First-principles data

[rev-vdW-DF2 with spin-orbit coupling] 5-layer stack of WSe2 in AbA BaB AcA CaC AcA stacking, sites labeled bottom to top, uppercase for anions and lowercase for cations (remark: not checked against measurements): CB edge position (0.56 of the way from the zone centre to K) vs. top vacuum level = -4.127 eV, layer-resolved CBM weight (layer 1, numbered bottom to top) = 10 %, layer-resolved CBM weight (layer 2, numbered bottom to top) = 44 %, layer-resolved CBM weight (layer 3, numbered bottom to top) = 32 %, layer-resolved CBM weight (layer 4, numbered bottom to top) = 10 %, layer-resolved CBM weight (layer 5, numbered bottom to top) = 4 %